Calculated properties

intermetallic Mn3Sn (I4/mmm, no. 139), (001) in-plane biaxial strain of +3.6%, no out-of-plane cell relaxation by CHGNet 0.3.0 (machine-learned potential) -> energy relative to the unstrained cell 9.776 meV/atom, mean in-plane stress, positive in tension 4.647 GPa
titanium nickel germanide TiNiGe (Pnma, no. 62), +1.2% equibiaxial strain in (010) by BLYP -> energy relative to the unstrained cell 2.909 meV/atom, mean in-plane stress, positive in tension 2.640 GPa
Si2GeSn (Pm, no. 6), +1.5% equibiaxial strain in (010) by PET-MAD-S 1.6 (machine-learned potential) -> energy relative to the unstrained cell 4.758 meV/atom, mean in-plane stress, positive in tension 2.027 GPa
zinc-blende gallium mononitride (F-43m, no. 216), +1.2% equibiaxial strain in (110) by PBEsol -> energy relative to the unstrained cell 3.980 meV/atom, mean in-plane stress, positive in tension 4.757 GPa
scandium indium nitride Sc5InN6 (P2/m, no. 10), [010] axis strained uniaxially by +1% by PBE -> energy relative to the unstrained cell 1.202 meV/atom, uniaxial stress, positive in tension 3.416 GPa
zinc telluride (ZnTe) (P63mc, no. 186), [0001] axis strained uniaxially by +0.5% by LDA -> energy relative to the unstrained cell 0.167 meV/atom, uniaxial stress, positive in tension 0.386 GPa
MoSeTe (R3m, no. 160), sheared by +4.5% between the [1-100] and [11-20] axes by PET-OMat-S+D3(BJ) (machine-learned potential) -> energy relative to the unstrained cell 7.624 meV/atom, shear stress 2.426 GPa
zinc-blende InP (F-43m), -2.25% uniaxial strain along [110] by PBEsol -> energy relative to the unstrained cell 3.671 meV/atom, uniaxial stress, positive in tension -2.051 GPa
Si2GeO6 (C2), -1.6% biaxial strain in the (010) plane by rigid-ion Morse (force field) -> energy relative to the unstrained cell 1.976 meV/atom, mean in-plane stress, positive in tension -1.512 GPa
titanium(IV) oxide(B), -1% equibiaxial strain in (001) by GFN1-xTB (tight binding) -> energy relative to the unstrained cell 2.050 meV/atom, mean in-plane stress, positive in tension -3.153 GPa
InGaSTe (Pm, no. 6), (001) in-plane biaxial strain of +2.4%, no out-of-plane cell relaxation by MACE-MPA-0 (machine-learned potential) -> energy relative to the unstrained cell 4.103 meV/atom, mean in-plane stress, positive in tension 0.957 GPa
KSrVO4 (Pnma), +3% biaxial strain in the (100) plane by PET-OMAD-S (machine-learned potential) -> energy relative to the unstrained cell 8.885 meV/atom, mean in-plane stress, positive in tension 3.008 GPa
barium strontium ruthenium oxide BaSr2Ru3O9 (P4/mmm, no. 123), -1% equibiaxial strain in (100) by MACE-MPA-0 (machine-learned potential) -> energy relative to the unstrained cell 1.755 meV/atom, mean in-plane stress, positive in tension -2.213 GPa
zirconium titanium oxide ZrTi3O8 (Cm, no. 8), -1.5% equibiaxial strain in (010) by rigid-ion Morse (force field) -> energy relative to the unstrained cell 6.526 meV/atom, mean in-plane stress, positive in tension -5.943 GPa
B2AlP2As (P3m1, no. 156), [0001] axis strained uniaxially by +1.2% by PBEsol -> energy relative to the unstrained cell 1.855 meV/atom, uniaxial stress, positive in tension 3.327 GPa
magnesium zinc oxide MgZnO2 (Pmc21, no. 26), sheared by +3% between the [001] and [100] axes by vdW-DF -> energy relative to the unstrained cell 1.571 meV/atom, shear stress 1.360 GPa
indium gallium nitride InGaN2 (Pmc21, no. 26), [010] axis strained uniaxially by +1.5% by PBEsol -> energy relative to the unstrained cell 1.904 meV/atom, uniaxial stress, positive in tension 3.153 GPa
hcp metallic silver (P63/mmc, no. 194), -2.4% equibiaxial strain in (0001) by PBE (remark: doubtful) -> energy relative to the unstrained cell 12.13 meV/atom
ScAlO3 (R3c), -0.8% biaxial strain in the (0001) plane by rigid-ion Morse (force field) -> energy relative to the unstrained cell 1.990 meV/atom, mean in-plane stress, positive in tension -3.991 GPa
Ge5SiN8 (I-4), -3% biaxial strain in the (001) plane by PBE (remark: doubtful) -> energy relative to the unstrained cell 16.14 meV/atom
hafnium zirconium titanium oxide Hf2ZrTiO8 (C222, no. 21), (001) in-plane biaxial strain of +1.5%, no out-of-plane cell relaxation by PET-MAD-S 1.6+D3(BJ) (machine-learned potential) -> energy relative to the unstrained cell 7.002 meV/atom, mean in-plane stress, positive in tension 5.451 GPa
PbSi3C3Sn (P3m1, no. 156), (0001) in-plane biaxial strain of +1.6%, no out-of-plane cell relaxation by r²SCAN+rVV10 -> energy relative to the unstrained cell 9.467 meV/atom, mean in-plane stress, positive in tension 6.155 GPa
Si5C3 (Pm, no. 6), [100] axis strained uniaxially by +2% by MEAM (force field) -> energy relative to the unstrained cell 3.382 meV/atom, uniaxial stress, positive in tension 4.280 GPa
SnSb2S2Te2, ultrathin sheet, biaxial strain ε∥ = +0.5% by PBEsol -> energy relative to the unstrained cell 0.293 meV/atom, mean in-plane stress, positive in tension 0.501 N/m
InBr (Cmcm), +2% uniaxial strain along [100] by LDA -> energy relative to the unstrained cell 0.494 meV/atom, uniaxial stress, positive in tension 0.338 GPa
tetragonal spinel lithium zinc niobate, +0.5% equibiaxial strain in (100) by SevenNet-0 (machine-learned potential) -> energy relative to the unstrained cell 0.326 meV/atom, mean in-plane stress, positive in tension 0.889 GPa
α-germanium(II) selenide, -2.4% equibiaxial strain in (100) by LDA -> energy relative to the unstrained cell 9.957 meV/atom, mean in-plane stress, positive in tension -3.111 GPa
magnesium zinc oxide MgZn3O4 (P3m1, no. 156), [0001] axis strained uniaxially by -2% by PET-MAD-S 1.6 (machine-learned potential) -> energy relative to the unstrained cell 1.835 meV/atom, uniaxial stress, positive in tension -2.392 GPa
W2Se3S, ultrathin sheet, biaxial strain ε∥ = +2% by PBEsol -> energy relative to the unstrained cell 11.14 meV/atom, mean in-plane stress, positive in tension 2.960 N/m
Sc2ZrAs2S2 (Pmmm, no. 47), -1.5% equibiaxial strain in (010) by SevenNet-l3i5 (machine-learned potential) -> energy relative to the unstrained cell 5.995 meV/atom, mean in-plane stress, positive in tension -3.062 GPa
Pb2SnTiO6 (P4mm), -3% biaxial strain in the (001) plane by PET-OMat-S (machine-learned potential) -> energy relative to the unstrained cell 0.906 meV/atom, mean in-plane stress, positive in tension -0.287 GPa
In5N2P3 (Imm2, no. 44), [100] axis strained uniaxially by -1.5% by PBEsol -> energy relative to the unstrained cell 1.592 meV/atom, uniaxial stress, positive in tension -1.578 GPa